We ran vdW-DF on a neutral Al vacancy (next to 6 Al, 1 Pt and 7 Rh) in Rh5PtAl6 (Cmmm) (36-atom cell) and found that its N(E) within ~0.4 eV of E_F is 0.282 states/eV per atom.